{"compound": "hafnium diboride", "space_group": "P6/mmm, hexagonal", "system": "Al replacing B (Al_{B})", "method": "r2SCAN", "q_Bader(Al) [e]": 1.62, "local magnetic moment on Al [μ_B]": 0, "V_rel [Å3]": 11.3, "d_min(Al-B) [angstrom]": 1.99, "d_min(Al-Hf) [angstrom]": 2.58}
{"compound": "(101) α-cristobalite SiO2 bearing 4.9 OCH3 groups per nm²", "system": "etch step (*O)3Si(OCH3) + HF(g) + HF(g) → (*O)2SiF(OCH3) + *OH + HF(g) (HF breaking the Si-O back bond, with a second HF as the proton's relay), 1.63 nm² surface cell", "method": "HSE06-D3(BJ)//r2SCAN+rVV10 with a CCSD(T) cluster correction", "remark": "not checked against measurements", "ΔE_ads of the co-adsorbed reactant pair (negative if favorable) [eV]": -0.82, "E_rxn (non-interacting products minus non-interacting reactants) [eV]": 0.51, "reaction energy from separated reactants to adsorbed products [eV]": 0.17}
{"compound": "a-SiO_x with x = 1.75 (simulation cell: Si40O70)", "system": "reaction Si-Si + NH3 → Si-NH2 + H-Si of one molecule with one Si-Si bond, selected typical bond: 2.32 Å, target Si coordination: 3 O and 1 Si, leaving Si coordination: 2 O and 2 Si, angles to the bond at the leaving atom: 106°, 106°, 117°", "method": "r2SCAN on r2SCAN+rVV10 geometries", "remark": "barely checked against measurements; the glass is a bond-switching model; probably about 0.2 eV too low, to judge by coupled cluster on molecules; the search may have missed a lower form", "TS energy (relative to the isolated molecule and bare glass) [eV]": 3.10}
{"compound": "amorphous In-Ga-Zn oxide (In:Ga:Zn = 3:1:1)", "system": "In atom (with a share of the trapped electrons; neighbours O at 2.07, 2.24, 2.25 and 2.36 Å; nearest metal Zn at 2.56 Å; 3.49 Å from the defect) at interstitial H (charge -1; as a hydroxyl; nearest metals Zn at 2.6 Å, In at 2.9 Å, In at 2.9 Å, Ga at 3.0 Å and In at 3.1 Å)", "method": "r2SCAN", "remark": "such values missed their lab check, which had only other elements; a learned potential made the glass; it may ionize in a larger cell; metals trap two of the electrons, and in HSE06 such forms are almost never as stable as charge +1", "¹¹⁵In NQCC (C_Q) [MHz]": -400, "η_Q": 0.47}